DFT results

Task: estimate the r²SCAN+rVV10 result for the band of the rock of CH3 bonded to Si (mixed with the antisymmetric Si-C stretch of CH3 bonded to Si; motion of the slab's own bonds; the 3rd highest in wavenumber of 3 such; 2 modes per cell) at the reacting site before the step O-SiMe3* + ZrCp(NMe2)3 → O-Zr(C5H5)(NMe2)2* + SiMe3(NMe2) (earlier: SiMe3(NMe2) binds at O-H and loses NMe2 as HNMe2) on OH-terminated α-cristobalite SiO2(101) with 4.9 single Si-OH groups per nm² (1.6 nm² cell) (remark: such values missed their lab check in r2SCAN+rVV10; less sure, as it couples to atoms that were held).
Answer: lowest harmonic frequency in the band 665 cm-1 and upper end of the band's harmonic frequency range 694 cm-1